DFT results

* hydroxylated α-Al2O3(0001), with 15.3 bridging OH per nm², reaction O-H* + O-W(NtBu)2(NMe2)* → (O)2W(NtBu)2* + HNMe2 (later ligand exchange; following O-H* + W(NtBu)2(NMe2)2 → O-W(NtBu)2(NMe2)* + HNMe2; the grafted W is bonded to one O and two OH of the surface), 1.37 nm² cell: rev-vdW-DF2//r2SCAN+rVV10 (remark: not checked against measurements) ΔE_r (to separated products, best site found) 0.83 eV, ΔE_rxn to the adsorbed products, prior to product desorption -0.09 eV
* crystalline SiGe (F-43m) containing 6.25 Cd_Si impurities per hundred Si sites (1.5×10²¹ cm⁻³), ordered alloy, periodic array of neutral dopants, at the undoped r2SCAN lattice, no spin-orbit coupling: TASK on r2SCAN geometries (remark: not checked against measurements) rms hole–defect scattering matrix element of the dopant multiplied by supercell volume Ω, for q = 0.80 Å⁻¹ at 0.36 eV from the valence band maximum 240 eV Å³
* reaction of BBr3 with CH3SH to form BBr2SCH3 and HBr in the gas phase: PW6B95-D3(BJ)//ωB97X-D3(BJ) (remark: the same calculation in ωB97M-V missed its lab check on activation energies) enthalpy barrier at 298 K with respect to the free reactants on the singlet potential energy surface 39.4 kJ mol⁻¹
* β-Si3N4 (0001) surface with NH2 and NH densities of 6.0 and 6.0 nm⁻², respectively, reaction Cr(CO)6 → Cr(CO)5* + CO (neutral ligand's displacement), 1.50 nm² cell: r2SCAN+rVV10 (remark: not checked against measurements) activation barrier from the adsorbed state 1.58 eV, ΔE‡ measured from the infinitely separated reactants 1.15 eV, E_a,rev (from adsorbed products) 0.95 eV, E_a,overall incl. desorption (largest energy increase from any state to a later one) 1.58 eV
* O atom in an interstitial position near the boundary between monoclinic HfO2(001) and amorphous SiO2, 2.1 Å into the monoclinic HfO2 from interface 1, bonded to 1 O at charge +2, bonded to 1 Hf + 2 Si at charge -2: TASK (remark: one site in one model; includes a wider rearrangement of the stack; the defect moves or rebonds away from this site; not converged with the cell's size; its depth differs with its charge; the same calculation in HSE06 missed its lab check) effective electron correlation energy, U_eff, of the defect in charge state +1 -2.61 eV, effective electron correlation energy, U_eff, of the defect in charge state 0 2.25 eV
* fluorinated anatase TiO2(001) with 4.7 terminal F per nm², after adsorption of 4.7 HF per nm², 1.28 nm² cell: r2SCAN+rVV10 (remark: a rebuilt layer, which a real surface needn't reach) mean Bader charge per added hydrogen atom bonded to 1 O 0.69 e, d(H-O), mean for added H bonded to 1 O 1.008 Å
* substitutional zinc (Zn_Hf) near the interface in an amorphous HfO2-on-InGaZn4O7 stack, both layers amorphous, 2.5 Å into the amorphous HfO2 from interface 1, at a site bonded to 7 O: DFT-HSE06 (remark: one site in one model; shallow levels aren't counted) q(E_F = E_VBM), a-InGaZn4O7 2 e, equilibrium charge state at E_F = E_C in a-InGaZn4O7 -2 e
* homogeneous gas-phase silylation step WOCl4 + Si2Cl6 → WO(SiCl3)Cl3 + SiCl4: PBE0-D3(BJ)//ωB97X-D3(BJ) (remark: not checked against measurements) enthalpy change of the reaction at 298 K -15.5 kJ mol⁻¹